Calculated properties

According to r2SCAN+rVV10, a top Zr atom (originally bonded to 6 F) carrying 1 N2H4 on beta-ZrF₄ (100) (1.54 nm² cell) (remark: a state may be metastable) has a Bader charge of the Zr atom of 2.83 e, a total Bader charge of the ligands of 0.23 e, an outward displacement of the Zr atom of 0.05 Å, a length of the Zr atom's shortest bond to the surface of 2.08 Å and a number of the Zr atom's remaining bonds to the surface of 5.